Calculated properties

## In3Ga5Se6S2 (space group No. 6), neutral vacant sulfur site (next to 3 Ga), pure-element reservoirs, 32-atom supercell
HSE06+D3(BJ) results
remark: doubtful: it includes the strain energy of another functional's geometry
formation energy: 3.5 eV

## Sr2Au3Zn4Sn (space group No. 115), neutral vacant zinc site (site 2 of 3), pure-element reservoirs, 30-atom supercell
rev-vdW-DF2 results
remark: doubtful: it includes the strain energy of another functional's geometry
formation energy: 0.9 eV

## TaMoSSe3 (space group P3m1), neutral Ta interstitial, 48-atom cell, from the pure elements
HSE06+D3(BJ) results
remark: doubtful: it includes the strain energy of another functional's geometry
formation energy: -0.4 eV

## ScIn2S4 (space group No. 74), neutral scandium interstitial, pure-element reservoirs, 28-atom supercell
HSE06 results
remark: doubtful: it includes the strain energy of another functional's geometry
formation energy: -2.8 eV

## TaW2SnS8 (space group No. 156), neutral vacant tungsten site (site 1 of 2), pure-element reservoirs, 36-atom supercell
r2SCAN+SOC results
remark: doubtful: it includes the strain energy of another functional's geometry
formation energy: 5.0 eV

## Cu2SnBr6, neutral copper-on-tin antisite defect in a sheet, pure-element reservoirs, 36-atom supercell
r2SCAN+D3(BJ) results
remark: doubtful: it includes the strain energy of another functional's geometry
formation energy: 2.6 eV

## V2Sn2S3Se5, neutral vacant selenium site (site 1 of 5) in a sheet, pure-element reservoirs, 36-atom supercell
r2SCAN results
formation energy: -1.2 eV

## TaRu5 (space group No. 15), neutral tantalum-on-ruthenium antisite defect (next to 10 Ru and 2 Ta), ruthenium-rich, 36 atoms/cell
PBEsol results
formation energy: 0.1 eV

## ScZn3GaO6 (space group No. 160), neutral vacant zinc site (site 3 of 3), pure-element reservoirs, 33-atom supercell
PBEsol results
formation energy: 5.7 eV

## Li2HOCl (space group No. 99), neutral vacant hydrogen site, pure-element reservoirs, 40-atom supercell
r2SCAN+D3(BJ) results
formation energy: 2.8 eV

## In7AlP4As4 (space group Cmm2), neutral P-on-As antisite (next to 4 In), 32-atom cell, from the pure elements
r2SCAN results
formation energy: 0.0 eV

## SrMo2Si2C (space group No. 123), neutral molybdenum interstitial, pure-element reservoirs, 24-atom supercell
PET-OMat-S (machine-learned potential) results
formation energy: 4.2 eV

## Ge9Si (space group I-4), neutral H interstitial, 40-atom cell, Si-rich
PBEsol results
remark: doubtful
formation energy: 1.3 eV

## HfTi4NbN6 (space group No. 99), neutral niobium-on-titanium antisite defect (site 1 of 4), pure-element reservoirs, 48-atom supercell
r2SCAN results
formation energy: 1.4 eV

## Al6AsSb5 (space group Cm), neutral As-on-Sb antisite (site 5 of 5), 48-atom cell, from the pure elements
PBEsol results
remark: doubtful: it relaxed to a cell whose proportions differ from the given one's by over 8%
formation energy: -0.5 eV

## SnHfNb2S8 (space group No. 10), neutral tin-on-sulfur antisite defect (next to 1 Nb and 2 Sn), pure-element reservoirs, 24-atom supercell
HSE06+D3(BJ) results
remark: doubtful: it includes the strain energy of another functional's geometry
formation energy: 1.2 eV

## Ca2Pt4CuGe3 (space group P-4m2), neutral Cu-on-Ge antisite (4-fold site), 30-atom cell, from the pure elements
MACE-MPA-0 (machine-learned potential) results
formation energy: 0.8 eV

## RuNi4Al5 (space group No. 83), neutral ruthenium-on-nickel antisite defect, pure-element reservoirs, 30-atom supercell
PBEsol results
formation energy: 0.0 eV

## SnGe4SiN8 (space group No. 82), neutral silicon-on-germanium antisite defect, pure-element reservoirs, 28-atom supercell
r2SCAN+D3(BJ)-ATM results
formation energy: -2.4 eV

## TiMo3C2N2 (space group No. 187), neutral vacant molybdenum site (next to 3 C and 3 N), pure-element reservoirs, 32-atom supercell
PET-OMat-S (machine-learned potential) results
formation energy: 2.7 eV

## CoNi3CuAl5 (space group No. 99), neutral nickel-on-copper antisite defect, pure-element reservoirs, 40-atom supercell
SevenNet-0 (machine-learned potential) results
formation energy: -0.8 eV

## MgTiTa2O8 (space group No. 5), neutral vacant tantalum site (6-fold site), pure-element reservoirs, 24-atom supercell
r2SCAN results
formation energy: 16.9 eV

## Hg3ZnSe4 (space group No. 121), neutral vacant mercury site (site 2 of 2), pure-element reservoirs, 32-atom supercell
rev-vdW-DF2 results
remark: doubtful: it includes the strain energy of another functional's geometry
formation energy: 1.6 eV

## HfTi2N3 (space group No. 129), neutral vacant nitrogen site (next to 1 Hf and 5 Ti), pure-element reservoirs, 48-atom supercell
PBEsol results
formation energy: 3.0 eV